Calculated properties

film of orthorhombic Y3Ge4 (001) on orthorhombic calcium titanate (001) by r2SCAN+rVV10 -> shortest nearest-neighbor distance across the interface 2.11 Å, interface dipole -0.729 eV
WSeTe/molybdenum sulfide selenide vdW heterojunction by r2SCAN+rVV10 with HSE06 band edges (remark: this method failed a lab check: barrier for holes) -> valence band discontinuity ΔE_v (positive if higher in the bottom layer) -1.53 eV
film of NiAs-type rhodium monotelluride (10-10) on hexagonal palladium monotelluride (10-10) by r2SCAN+rVV10 -> W_sep 1.52 J m-2, shortest nearest-neighbor distance across the interface 2.71 Å, ΔΦ (film relative to the substrate) -0.177 eV
α-W (110) on a hexagonal YCuO2 (10-10) substrate by r2SCAN+rVV10 with HSE06 band edges (remark: this method failed a lab check: a barrier's change between two metals on one substrate) -> n-type barrier height 1.59 eV, p-type barrier height 2.34 eV